Relaxed structures from a DFT study of Ru on Mo's site at the ⟨100⟩ edge dislocation in Mo (Im-3m)

They can include metastable forms and reference structures, such as a clean host or a free molecule. Learned potentials proposed many of the starting structures, and made any amorphous part.

The defect in the dipole's cell (Mo587Ru), relaxed in PBEsol with the first 380 atoms held:
588
Lattice="33.1361 0 0 0.0801 30.9729 2.2131 0 0 8.8525" pbc="T T T"
Mo 2.434 0.115 2.214
Mo 15.677 0.063 2.215
Mo 5.752 0.269 2.214
Mo 12.323 0.321 2.215
Mo 9.05 0.395 2.215
Mo 23.997 1.814 2.214
Mo 20.755 1.873 2.214
Mo 27.247 1.895 2.215
Mo 30.522 2.029 2.214
Mo 17.471 2.063 2.214
Mo 0.67 2.172 2.214
Mo 3.99 2.324 2.214
Mo 14.122 2.3 2.215
Mo 7.349 2.524 2.214
Mo 10.694 2.629 2.215
Mo 22.416 4.029 2.215
Mo 25.617 4.036 2.215
Mo 19.206 4.133 2.215
Mo 28.83 4.128 2.214
Mo 15.973 4.303 2.215
Mo 32.056 4.253 2.214
Mo 2.166 4.386 2.214
Mo 5.458 4.538 2.214
Mo 12.685 4.525 2.216
Mo 8.857 4.796 2.215
Mo 24.039 6.228 2.215
Mo 20.884 6.273 2.215
Mo 27.196 6.273 2.215
Mo 17.724 6.394 2.215
Mo 30.359 6.372 2.214
Mo 0.39 6.494 2.215
Mo 3.573 6.622 2.215
Mo 11.289 6.626 2.218
Mo 14.548 6.554 2.215
Mo 6.757 6.777 2.215
Mo 19.416 8.543 2.215
Mo 22.511 8.459 2.215
Mo 25.614 8.457 2.215
Mo 28.721 8.528 2.214
Mo 31.82 8.642 2.214
Mo 16.344 8.687 2.215
Mo 1.76 8.773 2.214
Mo 13.34 8.846 2.216
Mo 4.787 8.926 2.214
Mo 7.712 9.121 2.216
Mo 10.466 9.086 2.216
Mo 21.018 10.728 2.215
Mo 24.078 10.677 2.214
Mo 27.144 10.715 2.214
Mo 30.202 10.817 2.214
Mo 17.98 10.856 2.215
Mo 0.104 10.951 2.214
Mo 14.979 11.032 2.215
Mo 3.113 11.105 2.214
Mo 12.019 11.245 2.215
Mo 6.087 11.284 2.215
Mo 9.059 11.44 2.216
Mo 31.664 13.139 2.214
Mo 1.531 13.295 2.214
Mo 13.554 13.409 2.215
Mo 4.524 13.46 2.214
Mo 7.526 13.598 2.215
Mo 10.556 13.59 2.215
Mo 33.128 15.487 2.214
Mo 2.993 15.645 2.214
Mo 6.005 15.781 2.215
Mo 9.036 15.83 2.215
Mo 12.066 15.757 2.214
Mo 1.456 17.835 2.215
Mo 4.477 17.969 2.215
Mo 10.555 18.044 2.214
Mo 7.514 18.054 2.215
Mo 2.918 20.157 2.215
Mo 5.977 20.26 2.215
Mo 9.043 20.297 2.214
Mo 1.3 22.333 2.214
Mo 4.4 22.446 2.214
Mo 7.506 22.517 2.214
Mo 10.61 22.515 2.213
Mo 2.761 24.602 2.214
Mo 5.925 24.702 2.214
Mo 9.081 24.747 2.214
Mo 1.064 26.721 2.214
Mo 4.29 26.847 2.214
Mo 7.504 26.938 2.214
Mo 10.705 26.945 2.214
Mo 32.45 28.802 2.214
Mo 2.599 28.945 2.214
Mo 5.874 29.08 2.214
Mo 12.366 29.101 2.214
Mo 9.124 29.161 2.214
Mo 30.687 30.859 2.214
Mo 0.778 0.038 4.427
Mo 4.091 0.192 4.427
Mo 13.983 0.196 4.428
Mo 7.407 0.346 4.428
Mo 10.68 0.395 4.428
Mo 22.375 1.824 4.427
Mo 25.617 1.842 4.427
Mo 19.115 1.961 4.427
Mo 28.881 1.958 4.428
Mo 32.161 2.1 4.427
Mo 2.322 2.247 4.427
Mo 15.801 2.174 4.428
Mo 5.661 2.414 4.427
Mo 12.339 2.514 4.428
Mo 9 2.595 4.428
Mo 24.013 4.018 4.428
Mo 20.811 4.069 4.428
Mo 27.222 4.077 4.428
Mo 17.583 4.215 4.428
Mo 30.44 4.188 4.428
Mo 0.538 4.319 4.428
Mo 14.342 4.405 4.428
Mo 3.791 4.456 4.427
Mo 7.144 4.661 4.428
Mo 10.455 4.899 4.429
Mo 22.459 6.238 4.428
Mo 25.615 6.241 4.428
Mo 19.301 6.326 4.428
Mo 28.774 6.317 4.427
Mo 31.938 6.432 4.428
Mo 16.128 6.475 4.428
Mo 1.97 6.557 4.427
Mo 12.932 6.615 4.43
Mo 5.148 6.69 4.428
Mo 8.415 6.878 4.427
Mo 24.06 8.447 4.428
Mo 20.96 8.493 4.428
Mo 27.167 8.486 4.428
Mo 17.872 8.609 4.428
Mo 30.271 8.582 4.427
Mo 0.225 8.705 4.427
Mo 3.281 8.844 4.428
Mo 14.824 8.769 4.429
Mo 11.86 8.926 4.429
Mo 6.259 9.002 4.428
Mo 9.098 9.301 4.43
Mo 22.546 10.692 4.428
Mo 25.611 10.685 4.427
Mo 19.496 10.786 4.428
Mo 28.675 10.76 4.427
Mo 16.474 10.94 4.428
Mo 31.725 10.88 4.427
Mo 1.613 11.026 4.427
Mo 13.495 11.123 4.428
Mo 4.602 11.191 4.428
Mo 7.555 11.398 4.428
Mo 10.557 11.389 4.429
Mo 30.156 13.068 4.427
Mo 0.031 13.216 4.427
Mo 15.046 13.31 4.428
Mo 3.028 13.378 4.427
Mo 6.022 13.54 4.428
Mo 12.062 13.508 4.428
Mo 9.043 13.622 4.428
Mo 31.628 15.407 4.428
Mo 1.492 15.567 4.427
Mo 4.498 15.715 4.428
Mo 13.567 15.676 4.427
Mo 7.518 15.821 4.428
Mo 10.553 15.811 4.428
Mo 33.089 17.759 4.428
Mo 2.965 17.906 4.428
Mo 5.994 18.022 4.428
Mo 12.071 18.002 4.427
Mo 9.035 18.062 4.428
Mo 1.396 20.094 4.428
Mo 4.446 20.214 4.428
Mo 7.51 20.289 4.427
Mo 10.575 20.283 4.427
Mo 2.85 22.392 4.428
Mo 5.954 22.488 4.427
Mo 9.06 22.527 4.427
Mo 1.182 24.542 4.427
Mo 4.346 24.657 4.427
Mo 7.506 24.734 4.427
Mo 10.661 24.736 4.427
Mo 32.583 26.655 4.427
Mo 2.68 26.786 4.427
Mo 5.898 26.898 4.427
Mo 12.31 26.905 4.427
Mo 9.107 26.956 4.427
Mo 0.96 28.874 4.427
Mo 4.24 29.016 4.427
Mo 14.005 29.014 4.428
Mo 7.503 29.132 4.427
Mo 10.745 29.151 4.428
Mo 29.029 30.782 4.428
Mo 32.342 30.936 4.427
Mo 2.434 0.115 6.641
Mo 15.677 0.063 6.641
Mo 5.753 0.269 6.64
Mo 12.323 0.321 6.641
Mo 9.05 0.395 6.641
Mo 23.997 1.814 6.641
Mo 20.755 1.873 6.64
Mo 27.247 1.895 6.641
Mo 30.522 2.029 6.641
Mo 17.471 2.063 6.641
Mo 0.67 2.172 6.641
Mo 3.99 2.324 6.64
Mo 14.122 2.3 6.641
Mo 7.349 2.524 6.641
Mo 10.694 2.629 6.641
Mo 22.416 4.029 6.641
Mo 25.617 4.036 6.641
Mo 19.206 4.133 6.641
Mo 28.83 4.128 6.641
Mo 15.973 4.303 6.641
Mo 32.056 4.253 6.641
Mo 2.166 4.386 6.641
Mo 5.458 4.538 6.64
Mo 12.685 4.525 6.642
Mo 8.857 4.797 6.641
Mo 24.039 6.228 6.641
Mo 20.884 6.273 6.641
Mo 27.196 6.273 6.641
Mo 17.724 6.394 6.641
Mo 30.359 6.372 6.64
Mo 0.39 6.494 6.641
Mo 3.573 6.622 6.641
Mo 11.289 6.626 6.643
Mo 14.548 6.554 6.642
Mo 6.757 6.777 6.641
Mo 19.416 8.543 6.641
Mo 22.511 8.459 6.641
Mo 25.614 8.457 6.641
Mo 28.721 8.528 6.641
Mo 31.82 8.642 6.64
Mo 16.344 8.687 6.642
Mo 1.76 8.773 6.64
Mo 13.34 8.846 6.643
Mo 4.787 8.926 6.641
Mo 7.712 9.121 6.642
Mo 10.466 9.086 6.643
Mo 21.018 10.728 6.641
Mo 24.078 10.677 6.641
Mo 27.144 10.715 6.64
Mo 30.202 10.817 6.64
Mo 17.98 10.856 6.641
Mo 0.104 10.951 6.64
Mo 14.979 11.032 6.641
Mo 3.113 11.105 6.64
Mo 12.019 11.245 6.641
Mo 6.087 11.284 6.641
Mo 9.059 11.44 6.642
Mo 31.664 13.139 6.64
Mo 1.531 13.295 6.64
Mo 13.554 13.409 6.641
Mo 4.524 13.46 6.64
Mo 7.526 13.598 6.641
Mo 10.556 13.59 6.641
Mo 33.128 15.487 6.64
Mo 2.993 15.645 6.641
Mo 6.005 15.781 6.641
Mo 9.036 15.83 6.641
Mo 12.066 15.757 6.641
Mo 1.456 17.835 6.641
Mo 4.477 17.969 6.641
Mo 10.555 18.044 6.64
Mo 7.514 18.054 6.641
Mo 2.918 20.157 6.641
Mo 5.977 20.26 6.641
Mo 9.043 20.297 6.64
Mo 1.3 22.333 6.641
Mo 4.4 22.446 6.641
Mo 7.506 22.517 6.64
Mo 10.61 22.515 6.64
Mo 2.761 24.602 6.641
Mo 5.925 24.702 6.64
Mo 9.081 24.747 6.64
Mo 1.064 26.721 6.64
Mo 4.29 26.847 6.64
Mo 7.504 26.938 6.64
Mo 10.705 26.945 6.64
Mo 32.45 28.802 6.641
Mo 2.599 28.945 6.64
Mo 5.874 29.08 6.64
Mo 12.366 29.101 6.641
Mo 9.124 29.161 6.64
Mo 30.687 30.859 6.641
Mo 0.778 0.038 8.854
Mo 4.091 0.192 8.854
Mo 13.983 0.196 8.854
Mo 7.407 0.346 8.854
Mo 10.68 0.395 8.855
Mo 22.375 1.824 8.854
Mo 25.617 1.842 8.854
Mo 19.115 1.961 8.854
Mo 28.881 1.958 8.855
Mo 32.161 2.1 8.854
Mo 2.322 2.247 8.854
Mo 15.801 2.174 8.855
Mo 5.661 2.414 8.854
Mo 12.339 2.514 8.855
Mo 9 2.595 8.855
Mo 24.013 4.018 8.855
Mo 20.811 4.069 8.854
Mo 27.222 4.077 8.854
Mo 17.583 4.215 8.854
Mo 30.44 4.188 8.854
Mo 0.538 4.319 8.854
Mo 14.341 4.405 8.855
Mo 3.791 4.456 8.854
Mo 7.144 4.661 8.855
Mo 10.456 4.897 8.856
Mo 22.459 6.238 8.855
Mo 25.615 6.241 8.855
Mo 19.301 6.326 8.855
Mo 28.774 6.317 8.854
Mo 31.938 6.432 8.855
Mo 16.128 6.475 8.855
Mo 1.97 6.557 8.854
Mo 12.932 6.615 8.857
Mo 5.148 6.69 8.855
Mo 8.415 6.878 8.854
Mo 24.06 8.447 8.855
Mo 20.96 8.493 8.855
Mo 27.167 8.486 8.854
Mo 17.872 8.609 8.855
Mo 30.271 8.582 8.854
Mo 0.225 8.705 8.854
Mo 3.281 8.844 8.854
Mo 14.824 8.769 8.856
Mo 11.86 8.926 8.856
Mo 6.259 9.002 8.855
Mo 9.098 9.301 8.856
Mo 22.546 10.692 8.854
Mo 25.611 10.685 8.854
Mo 19.496 10.786 8.855
Mo 28.675 10.76 8.854
Mo 16.474 10.94 8.855
Mo 31.725 10.88 8.854
Mo 1.613 11.026 8.854
Mo 13.495 11.123 8.855
Mo 4.602 11.192 8.854
Mo 7.555 11.398 8.854
Mo 10.557 11.389 8.855
Mo 30.156 13.068 8.854
Mo 0.031 13.216 8.854
Mo 15.046 13.31 8.855
Mo 3.028 13.378 8.854
Mo 6.022 13.54 8.855
Mo 12.062 13.508 8.855
Mo 9.043 13.622 8.855
Mo 31.628 15.407 8.854
Mo 1.492 15.567 8.854
Mo 4.498 15.715 8.855
Mo 13.567 15.676 8.854
Mo 7.518 15.821 8.855
Mo 10.553 15.811 8.854
Mo 33.089 17.759 8.855
Mo 2.965 17.906 8.854
Mo 5.994 18.022 8.855
Mo 12.071 18.002 8.854
Mo 9.035 18.062 8.854
Mo 1.396 20.094 8.855
Mo 4.446 20.214 8.854
Mo 7.51 20.289 8.854
Mo 10.575 20.283 8.854
Mo 2.85 22.392 8.854
Mo 5.954 22.488 8.854
Mo 9.06 22.527 8.854
Mo 1.182 24.542 8.854
Mo 4.346 24.657 8.854
Mo 7.506 24.734 8.854
Mo 10.661 24.736 8.853
Mo 32.583 26.655 8.854
Mo 2.68 26.786 8.854
Mo 5.898 26.898 8.854
Mo 12.31 26.905 8.854
Mo 9.107 26.956 8.854
Mo 0.96 28.874 8.854
Mo 4.24 29.016 8.854
Mo 14.005 29.014 8.854
Mo 7.503 29.132 8.854
Mo 10.745 29.151 8.854
Mo 29.029 30.782 8.854
Mo 32.342 30.936 8.854
Mo 22.567 12.931 2.214
Mo 25.608 12.923 2.214
Mo 19.541 13.037 2.215
Mo 28.643 13.008 2.214
Mo 16.538 13.21 2.215
Mo 24.086 15.147 2.214
Mo 21.056 15.213 2.214
Mo 27.115 15.201 2.213
Mo 30.126 15.333 2.214
Mo 18.054 15.387 2.215
Mo 15.066 15.583 2.214
Mo 22.566 17.378 2.214
Mo 25.595 17.38 2.214
Mo 19.557 17.543 2.214
Mo 28.592 17.522 2.215
Mo 31.587 17.682 2.215
Mo 16.577 17.76 2.214
Mo 13.579 17.935 2.214
Mo 24.058 19.538 2.213
Mo 21.088 19.691 2.213
Mo 27.013 19.713 2.213
Mo 18.143 19.94 2.214
Mo 29.996 19.874 2.215
Mo 33.012 20.023 2.215
Mo 15.142 20.121 2.214
Mo 12.103 20.247 2.214
Ru 22.568 21.786 2.212
Mo 25.322 21.89 2.213
Mo 19.813 22.116 2.212
Mo 28.301 22.053 2.214
Mo 31.35 22.201 2.215
Mo 16.793 22.285 2.213
Mo 13.71 22.432 2.214
Mo 26.357 24.2 2.214
Mo 21.917 24.277 2.213
Mo 29.547 24.35 2.214
Mo 18.593 24.413 2.213
Mo 32.729 24.478 2.214
Mo 15.405 24.578 2.214
Mo 12.239 24.702 2.214
Mo 24.262 26.174 2.214
Mo 20.489 26.406 2.213
Mo 27.668 26.436 2.215
Mo 30.956 26.586 2.214
Mo 17.163 26.664 2.214
Mo 13.92 26.84 2.214
Mo 22.437 28.341 2.214
Mo 25.774 28.454 2.214
Mo 19.022 28.658 2.214
Mo 29.134 28.651 2.215
Mo 15.656 28.908 2.214
Mo 20.799 30.649 2.214
Mo 24.072 30.581 2.214
Mo 27.369 30.706 2.215
Mo 17.448 30.907 2.214
Mo 24.087 12.914 4.427
Mo 21.051 12.972 4.428
Mo 27.127 12.957 4.427
Mo 18.036 13.117 4.428
Mo 22.57 15.165 4.428
Mo 25.604 15.158 4.428
Mo 19.553 15.291 4.429
Mo 28.622 15.264 4.427
Mo 16.559 15.484 4.428
Mo 24.077 17.363 4.426
Mo 27.093 17.447 4.426
Mo 21.057 17.46 4.425
Mo 30.088 17.601 4.428
Mo 18.073 17.662 4.428
Mo 15.084 17.856 4.427
Mo 22.557 19.581 4.422
Mo 25.547 19.605 4.425
Mo 19.627 19.844 4.422
Mo 28.507 19.79 4.426
Mo 31.502 19.95 4.427
Mo 16.647 20.032 4.425
Mo 13.625 20.189 4.427
Mo 23.982 21.721 4.414
Mo 26.835 21.982 4.423
Mo 29.83 22.131 4.426
Mo 18.303 22.203 4.427
Mo 32.892 22.268 4.427
Mo 15.253 22.365 4.427
Mo 12.163 22.482 4.426
Mo 20.212 24.348 4.42
Mo 27.979 24.284 4.426
Mo 31.153 24.415 4.428
Mo 17.001 24.497 4.425
Mo 13.824 24.649 4.426
Mo 22.682 26.058 4.421
Mo 25.995 26.324 4.427
Mo 29.334 26.518 4.427
Mo 18.79 26.564 4.424
Mo 15.543 26.758 4.426
Mo 20.786 28.448 4.422
Mo 24.124 28.378 4.426
Mo 27.466 28.565 4.427
Mo 30.801 28.728 4.427
Mo 17.325 28.796 4.426
Mo 22.441 30.577 4.427
Mo 25.714 30.63 4.428
Mo 19.139 30.774 4.426
Mo 21.252 22.049 4.462
Mo 24.743 24.108 4.454
Mo 22.567 12.93 6.641
Mo 25.608 12.923 6.64
Mo 19.541 13.036 6.641
Mo 28.644 13.007 6.64
Mo 16.539 13.21 6.641
Mo 24.086 15.149 6.64
Mo 21.056 15.217 6.64
Mo 27.114 15.202 6.64
Mo 30.126 15.333 6.64
Mo 18.054 15.389 6.641
Mo 15.065 15.582 6.64
Mo 22.565 17.391 6.64
Mo 25.59 17.39 6.64
Mo 28.591 17.522 6.641
Mo 19.565 17.559 6.64
Mo 31.586 17.681 6.641
Mo 16.579 17.76 6.64
Mo 13.58 17.935 6.64
Mo 24.057 19.559 6.639
Mo 21.093 19.721 6.64
Mo 27.022 19.705 6.64
Mo 18.138 19.938 6.64
Mo 30 19.872 6.641
Mo 33.014 20.023 6.641
Mo 15.14 20.118 6.64
Mo 12.103 20.246 6.64
Mo 22.643 21.857 6.638
Mo 25.402 21.873 6.639
Mo 19.759 22.123 6.638
Mo 28.332 22.051 6.641
Mo 31.358 22.2 6.641
Mo 16.767 22.286 6.64
Mo 13.703 22.432 6.64
Mo 26.377 24.206 6.641
Mo 21.852 24.338 6.639
Mo 18.574 24.422 6.64
Mo 29.551 24.35 6.64
Mo 32.73 24.479 6.64
Mo 15.402 24.58 6.64
Mo 12.239 24.702 6.641
Mo 24.266 26.188 6.64
Mo 20.446 26.437 6.639
Mo 27.674 26.442 6.641
Mo 30.957 26.588 6.641
Mo 17.154 26.669 6.641
Mo 13.919 26.841 6.64
Mo 22.432 28.34 6.641
Mo 25.777 28.455 6.641
Mo 19.004 28.669 6.64
Mo 29.136 28.652 6.641
Mo 15.655 28.908 6.641
Mo 20.799 30.646 6.64
Mo 24.071 30.579 6.64
Mo 27.369 30.707 6.641
Mo 17.446 30.908 6.64
Mo 21.252 22.05 8.815
Mo 24.743 24.108 8.829
Mo 24.087 12.914 8.853
Mo 21.051 12.972 8.853
Mo 27.127 12.957 8.853
Mo 18.036 13.117 8.854
Mo 22.57 15.165 8.852
Mo 25.604 15.158 8.852
Mo 19.553 15.291 8.852
Mo 28.622 15.264 8.853
Mo 16.559 15.484 8.854
Mo 24.077 17.363 8.854
Mo 27.093 17.447 8.854
Mo 21.057 17.46 8.855
Mo 30.088 17.601 8.855
Mo 18.073 17.661 8.853
Mo 15.084 17.856 8.854
Mo 22.558 19.581 8.857
Mo 25.547 19.605 8.856
Mo 19.628 19.844 8.858
Mo 28.507 19.79 8.856
Mo 31.503 19.949 8.855
Mo 16.647 20.032 8.855
Mo 13.625 20.19 8.853
Mo 23.982 21.721 8.863
Mo 26.835 21.982 8.856
Mo 29.83 22.131 8.855
Mo 18.303 22.203 8.852
Mo 32.892 22.268 8.855
Mo 15.253 22.365 8.853
Mo 12.163 22.482 8.854
Mo 20.211 24.348 8.856
Mo 27.979 24.285 8.855
Mo 31.153 24.415 8.854
Mo 17.001 24.496 8.855
Mo 13.824 24.649 8.853
Mo 22.682 26.058 8.859
Mo 25.995 26.324 8.854
Mo 29.334 26.518 8.855
Mo 18.79 26.564 8.856
Mo 15.544 26.758 8.855
Mo 20.785 28.447 8.858
Mo 24.124 28.378 8.854
Mo 27.466 28.564 8.855
Mo 30.801 28.728 8.855
Mo 17.326 28.797 8.855
Mo 22.441 30.577 8.853
Mo 25.714 30.63 8.853
Mo 19.139 30.774 8.855
